We ran r²SCAN on Sc4P2SbAsO16 (space group Immm) (+1.2% uniaxial strain along [010]) and found that its median photon energy of the optical transitions is 9.231 eV, its elastic strain energy is 1.373 meV/atom and its σ (uniaxial, tension positive) is 3.962 GPa.